Simulation summary

Task: estimate the an independent-particle absorption spectrum (r²SCAN+rVV10, shifted to G0W0's gap) result for BaThTe4 [P21] (gap: G0W0, wavelength: 1064, thickness: 500).
Answer: calculated offset of the absorption edge above E$_g$ 0.54 eV, polarization anisotropy of the absorption onset 0.28 eV, absorption coefficient at 1064 nm 38.78 per μm, theoretical maximum solar cell efficiency for a film 500 nm thick 6.7 %, n(1064 nm) 5.36 and refractive-index anisotropy at 1064 nm 3.111

Q: What does HSE06 give for YZn3N3 [P63/mmc]?
A: The calculated bandgap energy is 1.83 eV.

Q: What does r²SCAN+rVV10 give for Sr2TlN [Cmcm, #63]?
A: The magnetic moment is 0.00 μB/atom.

Task: estimate the r2SCAN result for LiLuSe2 [P3m1].
Answer: calculated direct gap E$_g$^dir 3.38 eV

Q: What does r2SCAN give for β-BiTaO$_4$ (along: 1 0 0)?
A: The ideal strength in tension is 11.1 GPa and the tensile strain at maximum stress is 24 %.

Q: What does r²SCAN+rVV10 give for CrSBr [#59]?
A: The hole effective mass in the heaviest direction is 2.39 mₑ, the energy separation between the highest and second-highest valence bands at the VBM k-point is 0.50 eV, the smallest splitting between the lowest and next conduction bands near the conduction band minimum is 0.00 eV and the smallest energy separation to the next band among states near the valence band maximum is 0.33 eV.

Q: What does r²SCAN+rVV10 give for Li$_4$SrN$_2$ [#141]?
A: The highest Γ-point phonon frequency without LO–TO splitting is 731 cm-1, the ν (strongest IR line) is 346 cm-1, the fraction of the total IR intensity in the strongest line is 23 %, the IR intensity of the strongest mode is 1000 km/mol per formula unit and the volume-normalised total infrared band strength is 44.77 km/mol per Å³.

Q: What does r2SCAN give for Zr$_5$NiSb$_9$ [#85]?
A: The ΔH$_f$ is -0.64 eV atom⁻¹.

Q: What does r2SCAN give for ordered Rb$_{1.25}$Na$_{1.75}$LuF$_6$ [#3]?
A: The magnetic moment is 0.00 μB/atom.

Q: What does r²SCAN+rVV10 give for Zr$_3$Te$_4$ [#176] (species: Bi Sb)?
A: The −ΔE for reaction with Bi(s) is 0.06 eV atom⁻¹, the first-step mass gain due to Bi uptake is 26.7 %, the −ΔE for reaction with Sb(s) is 0.62 eV atom⁻¹ and the first-step mass gain due to Sb uptake is 7.8 %.

Task: estimate the r2SCAN result for ReZn [#187].
Answer: ΔH$_f$ 0.01 eV atom⁻¹

Task: estimate the r2SCAN result for Ca$_2$MgPt$_2$ [#71].
Answer: density 7.47 g cm⁻³, energy above the lowest-energy combination of other phases -10 meV/atom, cohesive energy 4.38 eV atom⁻¹ and DOS at E$_F$ 0.41 per eV per atom